crystal & space group & case & functional & remark & result \\
\hline
Co6Ga4Sn3Ge & C2 & - & DFT (r2SCAN) & - & volume 14.5 Å³ per atom \\
YTi$_3$Pd$_{12}$ & P4/mmm, no. 123 & neutral palladium vacancy defect (site 2 of 5), supercell size: 32 atoms, reference: pure elements & DFT-PBEsol & - & formation energy 2.34 eV \\
Li$_3$Cu$_2$O$_4$ & C2/m, no. 12 & - & DFT-PBEsol & - & calculated band gap 0.00 eV \\
LaRu$_2$Ga$_2$B & P4/mmm, no. 123 & neutral antisite gallium on the boron sublattice, supercell size: 24 atoms, reference: pure elements & hybrid DFT (HSE06) & doubtful: it includes the strain energy of another functional's geometry & formation energy 1.63 eV \\